First-principles data

Crystal & Symmetry & lab value & Theory & Result \\
\hline
MoSi2-type OsAl2 & - & - & r2SCAN meta-GGA & density 9.79 g/cm³; cohesive energy 5.73 eV/atom \\
patronite VS4 & C2/c & density 2.834 g/cm³ (patronite, calculated from cell, X-ray) & r2SCAN+D4 & density 2.79 g/cm³; energy above competing phases -30 meV/atom \\
Li4WO5 & I4/m & - & r2SCAN meta-GGA & density 5.56 g/cm³; energy above competing phases 39 meV/atom; cohesive energy 5.20 eV/atom \\
K2LiCrF6 & P4/mmm & - & r2SCAN+U & density 3.14 g/cm³; energy above competing phases 108 meV/atom \\